According to r²SCAN with spin–orbit coupling, Sr6ZrO8 [Fm-3m] has a spin splitting of the valence band of 0.00 meV, a linear spin-splitting coefficient for holes of 0.00 eV Å, a spin-orbit-induced spin splitting in the conduction band of 0.00 meV and a spin-splitting strength α in the conduction band of 0.00 eV Å. At the r²SCAN with spin–orbit coupling level, NbS2I2 [P-1, #2] shows a spin splitting of the valence band of 0.00 meV, a linear spin-splitting coefficient for holes of 0.00 eV Å, a spin-orbit-induced spin splitting in the conduction band of 0.00 meV and a spin-splitting strength α in the conduction band of 0.00 eV Å.